First-principles data

Crystal  Space group  Case  Functional  Remark  Result
Ca$_2$PdAl$_3$  R-3m, #166  neutral aluminum on the calcium site, 24-atom supercell  optB88-vdW  -  mean density of states in a window of roughly ±0.4 eV centred on E$_F$ 0.487 states/eV per atom
TaNb$_4$Cu$_4$Si$_4$  I4/m, #87  neutral copper vacancy, supercell size: 26 atoms, reference: pure elements  r²SCAN  -  E$_{form}$ 1.3 eV
Ca2BiS  R-3m  (11-20) surface, 4.0 Å film  PBEsol  -  surface energy σ 0.7 J/m2
Ba$_2$GaSn$_6$(1 1 0) slab  Fm-3m, #225  10.8 Å slab  HSE06  doubtful: it includes the strain energy of another functional's geometry  surface energy σ 0.4 J/m2
Ir$_8$Cu(1 0 0) slab  I4/mmm, #139  8.1 Å slab  r²SCAN  -  electron work function 4.9 eV
ZrPd2Si2  I4/mmm  As substituting for Si, 1 in 10  MACE-MPA-0 (machine-learned potential)  -  substitutional energy 0.7 eV
PdNi$_2$Sn$_4$  C2/m, #12  -  MACE-MPA-0 (machine-learned potential)  -  cell volume per atom 19 Å³/atom
ScTaCr4  F-43m  neutral Cr vacancy, 24-atom cell  PBEsol  -  mean density of states in a window of roughly ±0.4 eV centred on E$_F$ 0.945 states/eV per atom